1. CuMn(CO3)2 (space group P21/c): DFT (HSE06) bandgap of the HSE06 calculation used as input to G0W0 2.92 eV
2. NiGeO3 (space group R-3): DFT (HSE06) bandgap of the HSE06 calculation used as input to G0W0 4.75 eV